First-principles data

MgZrTa2O8 (#3), neutral vacant O site (Va_{O}) (site 1 of 4), 24-atom simulation cell, with respect to the elemental phases by MACE-MPA-0+D3(BJ) (machine-learned potential) → defect formation enthalpy ΔHf 6.6 eV
Mg4ZnSTe4 (#1) by r²SCAN+rVV10 → atomic volume 30 Å³/atom
ZnTa2O6 (#136), C-on-O substitution (C_{O}) (site 1 of 2), with 4.17% carbon by DFT-HSE06 → calculated maximum gap around the Fermi energy 2.072 eV, calculated E_gap (HOMO-LUMO) 2.072 eV, total magnetization of the cell 2 μB [experiment: undoped ZnTa2O6 (Pbcn): band gap = 4.36 eV]
HfZr2TaSe8 (#12), neutral vacant Se site (Va_{Se}) (site 2 of 4), cell size N_atoms = 24 by DFT-r2SCAN → near-Fermi-level density of states (DOS, window half-width ≈ 0.4 eV) 0.465 states/eV per atom
Ca6FeN5 (P63/mcm), neutral Cu interstitial, 24-atom cell by AM05 → near-Fermi-level density of states (DOS, window half-width ≈ 0.4 eV) 0.289 states/eV per atom, spin polarization around the Fermi energy 19.04 %, total magnetization of the cell 5 μB, maximum site-projected spin moment 1.786 μB
BaEr2NiO5 (#71), (100)-oriented surface, 3.7 Å thick layer by DFT-PBEsol → CBM depth below vacuum 3.4 eV
SrTeF6 (#12), (100)-oriented surface, 13.4 Å thick layer by DFT (LDA) → calculated minimum direct energy gap 4.347 eV
Ge2PtS2Te2 (C2/m), sheet, 3 layers by HSE06+D3 → CBM depth below vacuum 4.9 eV